According to DFT-PBE, FeK2LiP2 (Ibam, #72) has an a-axis length of 6.073 angstrom, a cell parameter along the b axis of 14.98 angstrom and a lattice parameter c of 5.843 angstrom. According to DFT-PBEsol, IrMoNi5W (Amm2, #38) (on the lattice of WMoRu5Ir) has a DOS within ~0.2 eV of E_F of 1.022 states/eV per atom.